Calculated properties

* CC(O)O* dissociation into CO2* and C* on Ir(211): RPBE//rev-vdW-DF2 (remark: not checked against measurements) reaction energy (each species adsorbed separately) -0.29 eV
* gaseous AlMe2(NSi2H6), name: (disilylamido)dimethylaluminium: binary-encounter-Bethe (BEB) theory on Hartree-Fock orbitals with an ωB97M-V threshold (remark: not checked against measurements) total electron-impact ionization cross section at 70 eV 18.6 Å², total electron-impact ionization cross section at 100 eV 17.7 Å², total electron-impact ionization cross section at 200 eV 13.5 Å², total electron-impact ionization cross section at 500 eV 7.70 Å², total electron-impact ionization cross section at 1000 eV 4.61 Å²